{"compound": "Li₂Cu₂Pd", "space_group": "R3̄m", "system": "at the lattice parameters of PdCu₂Zn₂", "method": "PET-OMat-S (machine-learned potential)", "C44 [GPa]": 16.54, "isotropic Poisson ratio (VRH)": 0.349, "polycrystalline P-wave velocity [km/s]": 3.525, "polycrystalline transverse sound velocity [km/s]": 1.700, "θ_D^el [K]": 239.2}
{"compound": "Sn₄PbS₅", "space_group": "R3̄m", "observed": "Sn4PbS5 (montesite): density = 5.66 g/cm³ (natural, massive; species status uncertain)", "method": "GGA-PBEsol", "length of lattice vector a [Å]": 4.082, "lattice parameter c [Å]": 50.01, "ρ [g/cm3]": 5.814, "mean NN distance [Å]": 2.878, "shortest bond length from Sn to its first coordination sphere [Å]": 2.868, "longest center-to-vertex distance in the Sn coordination polyhedron [Å]": 2.877}
{"compound": "AgRu₅MoW", "space_group": "Amm2", "method": "r2SCAN+rVV10", "remark": "doubtful: the average over energy may be far from the value at the Fermi level itself, and can even change the other way", "D(E) averaged from about 0.2 eV below to about 0.2 eV above E_F [states/eV per atom]": 0.747}
{"compound": "Ag₂SrSeTe", "space_group": "P3m1", "method": "rev-vdW-DF2", "lowest optical-branch frequency at the BZ center (negative for an imaginary mode) [cm-1]": 41.08}